DFT results

Compound  Symmetry  Functional  Result
Sc3IrAg  Cmcm, #63  r²SCAN  magnetization 0.15 T; spin polarization ratio at the Fermi level 4 %
V5Cr4Co  P4/mmm, #123  r²SCAN  magnetization 0.095 T; spin polarization ratio at the Fermi level -70 %
Cs2Hg2UTe4  P2/m, #10  r2SCAN+rVV10  magnetization 0.067 T
RbMnTc2O8  P-3, #147  r²SCAN  magnetization 0.23 T; spin polarization ratio at the Fermi level -100 %